Formula  Space group  System  Functional  Remark  Result
rutile GeO2  P42/mnm, tetragonal  (V_Ge + Sb_Ge) complex, charge -2, spin 1/2, about C1 symmetry, nucleus: Ge with 6 O at 1.85 to 1.91 Å, 1.91 Å from the atom with the most spin  hybrid DFT (HSE06)  the isotropic part lacks core polarization  principal ⁷³Ge hyperfine value (smallest in size) 11.4 MHz; principal ⁷³Ge hyperfine value (middle in size) 11.8 MHz; principal ⁷³Ge hyperfine value (largest in size) 12.2 MHz
bare monoclinic ZrO2(-111)  -  F atom (in C2F3O2; bonded to C; one of 3 alike) of reacted CF3COOH (split into C2F3O2 (on Zr) and H (on O)), coverage 0.75 per nm²  r2SCAN ΔSCF on r2SCAN+rVV10 geometries  its lab check passed, but had no case like this; other products may be lower  core-level F 1s binding energy (from the vacuum level of the adsorbate-free surface, calibrated to one measured line) 693.02 eV
bare wurtzite ZnO(10-10)  -  reaction NH3 → NH2* + H* (dissociative adsorption), calculated in a cell of 1.34 square nanometers  transition-state theory on rev-vdW-DF2//r2SCAN+rVV10  r2SCAN+rVV10 missed its lab check on barriers  log10 of the rate constant of crossing the barrier in s⁻¹ (from the adsorbed state, 100 °C) 2.9; log10 of the rate constant of crossing the barrier in s⁻¹ (from the adsorbed state, 200 °C) 5.0; log10 of the rate constant of crossing the barrier in s⁻¹ (from the adsorbed state, 300 °C) 6.4; log10 of the rate constant of crossing the barrier in s⁻¹ (from the adsorbed state, 400 °C) 7.4
Hf on Mo's site beside O on S's site in free-standing monolayer 2H-MoS2  -  -  hybrid DFT (HSE06)  such sites, shapes and spins missed their lab check  Bader charge of the Hf atom (charge 0) 2.10 e; distance from the O atom to its nearest neighbour, Mo (charge 0) 2.02 Å; Bader charge of the O atom (charge 0) -1.16 e; net spin moment (charge -1) 1 μB; distance from the Hf atom to its nearest neighbour, O (charge -1) 2.06 Å; Bader charge of the Hf atom (charge -1) 2.08 e
vitreous HfAl2O5  -  one Ar atom, at one cell's bottleneck, in a ring of 4 Al, 1 Hf and 5 O atoms, centred 0.97 Å from the nearest atom of the undisturbed glass, closest contact Ar to Al 2.41 Å  r2SCAN+rVV10  a learned potential made the glass; bonds of the glass change; a lower path may be missing  length of the hop over the barrier 3.7 Å; largest net move of an atom of the glass in the hop over the barrier 1.3 Å; barrier of that single hop from its shallower side (at coarser settings) 0.47 eV; barrier of that single hop from its deeper side (at coarser settings) 1.88 eV
reactant complex of the gas-phase protolysis Cu(acac)2 + H2O2 → Cu(acac)(OOH) + Hacac  -  doublet; Hacac: acetylacetone (enol), acac: acetylacetonate  PBE0-D3(BJ)//ωB97X-D3(BJ)  not checked against measurements  enthalpy at 298 K relative to the separated reactants -39.6 kJ/mol
reaction Pt(CH3)3(Cp)* → Pt(CH2)(CH3)2(Cp)* + H* on Si-terminated PtSi(011) (axes b < a < c) precovered with 3.8 CH3 per nm²  -  1.58 nm² of surface per periodic cell  r2SCAN+rVV10//rev-vdW-DF2  the same calculation in rev-vdW-DF2 missed its lab check on clean surfaces' barriers; it binds differently on the clean surface  energy of the transition state less that on the clean surface, both relative to the gas 0.26 eV
amorphous mixed oxide of indium, gallium and zinc in the atomic proportions 10:1:1  -  In atom (bonded to 5 O; 2.89 Å from the defect) (the higher in coupling of 2 such) at interstitial H (charge -1; as H on metal; nearest metals In at 1.8 Å, Ga at 2.3 Å, In at 2.9 Å, In at 2.9 Å and In at 3.7 Å)  LAK on r2SCAN geometries  such values missed their lab check, which had only other elements; a learned potential made the glass; usually not the lowest form at this charge; the sign means little, as η is near 1  quadrupole coupling C_Q of ¹¹⁵In -208 MHz
polar orthorhombic (Pca21) Hf0.5Zr0.5O2 with Sr on 3.12% of the cation sites and Ta on 6.25% of the cation sites  -  no applied stress, Zr15Hf14Ta2SrO64 quasirandom supercell (one configuration), homogeneous reversal via polar-spacer layer interchange  HSE06 on r2SCAN+rVV10 geometries  not checked against measurements  switching barrier 50.8 meV per formula unit
HfZrO4  Pc  Al on Zr's site next to W on Hf's site, polar orthorhombic phase, Hf and Zr in alternate (001) planes, charge -3, spin 1, about C1 symmetry, nucleus: O with 1 Hf at 2.10 Å, 1 W at 2.11 Å and 2 Zr at 2.14 to 2.20 Å, 2.11 Å from the atom with the most spin  hybrid DFT (HSE06)  -  isotropic ¹⁷O hyperfine coupling a 0.52 MHz; axial ¹⁷O hyperfine coupling b (A∥ = a + 2b) 2.74 MHz; quadrupole coupling eQVzz/h of ¹⁷O -1.48 MHz; field-gradient asymmetry η 0.83; net spin on the atom (in its Voronoi cell) 0.061 electrons; net p spin on the atom (in its PAW sphere) 0.014 electrons
α-cristobalite SiO2(101) with 4.9 single silanols per nm²  -  reaction O-WF5* + tBuOH → O-WF4(OtBu)* + HF (co-reactant's ligand exchange; following O-H* + WF6 → O-WF5* + HF; the grafted W is bonded to one O of the surface), 1.63 nm² cell  transition-state theory on HSE06-D3(BJ)//r2SCAN+rVV10 with a ωB97M-V cluster correction  r2SCAN+rVV10 missed its lab check on barriers; a higher saddle may lie on the way  log10 of the rate constant of crossing the barrier in s⁻¹ (from the adsorbed state, 100 °C) -3.5; log10 of the rate constant of crossing the barrier in s⁻¹ (from the adsorbed state, 200 °C) -0.3; log10 of the rate constant of crossing the barrier in s⁻¹ (from the adsorbed state, 300 °C) 1.9; log10 of the rate constant of crossing the barrier in s⁻¹ (from the adsorbed state, 400 °C) 3.4
the reaction Ru(C6H6)(chd)* + O* → Ru(chd)* + cyclo[CH(O)CHCHCHCHCH]* on Ru(0001) precovered with 5.0 O per nm²  -  1.59 nm² cell, chd: 1,3-cyclohexadiene  RPBE//rev-vdW-DF2  only an estimate, as no saddle converged  activation barrier from the separately adsorbed reactants 1.48 eV
shorted Hf0.5Zr0.5O2-based FeCAP (Pca21 phase, (111) orientation) with Rh(111) electrodes  -  6 cation planes thick, ordered alloy, fcc Rh strained to fit the film, abrupt single-domain model, polarization counted from cubic fluorite, with 1/2 F added for each outermost cation at its top interface, polarized away from the top interface  LDA on r2SCAN+rVV10 geometries  not checked against measurements; includes any change in the interface's reconstruction  energy change from the stoichiometric interface (relative to F2 at 0 K, uncorrected) -3.05 eV per F added
La-doped tetragonal (P42/nmc) ZrO2 with La on 12.5% of cation sites and compensating vacancies on 3.12% of O sites  -  in-plane lattice fixed to the polar phase's (111) plane at +2% biaxial strain, most stable orientation of this phase, one Zr28La4O62 special quasirandom structure  HSE06 on r2SCAN+rVV10 geometries  the same calculation in r2SCAN+rVV10 missed its lab check; the tetragonal cell is distorted, and is tetragonal only on average  energy relative to the monoclinic film -47.8 meV per formula unit
TaN  P-6m2, hexagonal  Zn_Ta  DFT (r2SCAN)  not checked against measurements  solution energy (against bulk Zn and bulk Ta) 4.25 eV
polar o-Hf0.75Zr0.25O2 with 6.25% of the cations replaced by La and 1.56% of the O sites left vacant as compensation  -  fully relaxed, one Hf23Zr7La2O63 SQS, uniform shift-across (SA) switching path through Pbcm, O passing through the cation planes  r2SCAN+rVV10  this method missed its lab check; real films switch at far lower fields  intrinsic coercive field from the path's steepest slope (forward) 17.2 MV/cm; intrinsic coercive field from the path's steepest slope (backward) 16.5 MV/cm
amorphous indium zinc oxide with an atomic In:Zn ratio of 1:1  -  In atom (bonded to 5 O; to 6 O without the defect; 3.18 Å from the defect) at an O vacancy holding two H (charge +2; as one H on metal and a hydroxyl; the missing O was bonded to 3 In and 1 Zn; nearest metals Zn at 1.8 Å, In at 2.2 Å, In at 2.3 Å, In at 2.8 Å and In at 3.0 Å)  DFT (r2SCAN)  not checked against measurements; a learned potential made the glass; without the cell's charged background, about 0.2 eV higher per unit of positive charge; with the core hole its sign may differ  initial-state In 1s binding-energy shift (relative to its element's mean in the defect-free film) 0.36 eV; initial-state In 1s binding-energy shift (relative to the same atom without the defect) 0.14 eV
amorphous In-Ga-Zn oxide (In:Ga:Zn = 2:3:1)  -  O atom (bonded to 2 In and 1 Ga; 2.99 Å from the defect) at interstitial H (charge +1; as a hydroxyl; nearest metals Ga at 2.4 Å, In at 2.5 Å, Ga at 2.5 Å, Ga at 2.8 Å and Ga at 3.0 Å)  LAK on r2SCAN geometries  such values missed their lab check; a learned potential made the glass; includes a lasting rearrangement of the glass  quadrupole coupling C_Q of ¹⁷O 5.56 MHz
SiC  P63mc  Sn on Si's site at the Si core of the basal 90° Shockley partial, 4H polytype, Burgers vector 1/3⟨1-100⟩, line along ⟨11-20⟩, glide plane (0001), core structure: glide set, with the single-period reconstruction, one defect per 12.3 Å of line  DFT (r2SCAN)  -  distance from Sn to its nearest atom (at the core, charge 0) 2.11 Å; Löwdin charge of Sn (at the core, charge 0) 1.09 e; distance of its best site from the core's centre (charge 0) 2.4 Å; excess Voronoi volume of its best site in the clean core (charge 0) 6.2 %
the aqueous cleavage of the Si-N bond of Si(NHSiH3)2(NH2)-NHSiH3 (a cluster model of silicon nitride) by H2F3⁻  -  3 further explicit waters, etchant at 1 mol/L, associative path  LC-ωPBE-D3(BJ)/SMD//B3LYP-D4  this method missed its lab check  Gibbs energy of the third transition state relative to the separated reactants (Si-N breaks, 25 °C) 3.7 kJ/mol; Gibbs energy of the product complex relative to the separated reactants (25 °C) -69.2 kJ/mol
zinc-blende SiGe  -  Au_Si, ordered compound, not a random alloy, M_tot(q = 0) = 1 μB, M_tot(q = -1) = 0 μB  DD-r2SCAN  the spin is unsure  mass-weighted displacement ΔQ between the charge states (0/-1) 2.05 amu^½ Å; largest displacement of an atom between the charge states (0/-1) 0.09 Å
amorphous InGaZnO4 with no adsorbates  -  band of the Al-C stretch of CH3 bonded to Al (mixed with the motion of the slab's own bonds; one mode per cell) at the reacting site after the step AlMe2* → AlMe* + Me* (earlier: AlMe3 monomer dissociates at its bond to Me), cell covering 1.2 square nanometres  rev-vdW-DF2  not checked against measurements; one small patch, and a learned potential made the glass; the product may have lower forms  infrared intensity (per cell, field normal to the surface) 3.6 km/mol
polar orthorhombic HfO2  Pca21, orthorhombic  W_Hf, charge +1, spin 1/2, about C1 symmetry, nucleus: O with 1 W at 2.01 Å and 3 Hf at 2.15 to 2.36 Å, 2.01 Å from the atom with the most spin  r2SCAN on HSE06 geometries  the electron may be partly the host's own; in a test radical the isotropic part was over 25% off the all-electron value  isotropic ¹⁷O hyperfine coupling a -0.96 MHz; axial ¹⁷O hyperfine coupling b (A∥ = a + 2b) -3.91 MHz
Pd2Si  P-62m, hexagonal  Ti_i migration  optB86b-vdW on r2SCAN geometries  not checked against measurements  migration barrier (along [001]) 2.45 eV; upper bound on the migration barrier (in all three dimensions) 3.51 eV; solution energy at the highest saddle (against bulk Ti) 2.57 eV